Computed values

crystal, system, functional, remark, energy relative to the monoclinic film [meV per formula unit]
La-doped antipolar orthorhombic Pbca ZrO₂ with 6.25% La on the cation sites and 1.56% charge-compensating O vacancies on the O sites, "epitaxial constraint: polar phase (111), biaxial strain +3%, orientation of lowest energy for this phase, 1 SQS, Zr₃₀La₂O₆₃", HSE06 on r2SCAN+rVV10 geometries, not checked against measurements, 33.9